First-principles data

| formula | symmetry | method | result |
|---|---|---|---|
| ZnGaCN3 | No. 186 | r2SCAN+rVV10 | V/N 10.0 Å³ per atom |
| NaBaTaReO6 | F-43m | HSE06 | ΔE_f -2.43 eV/atom |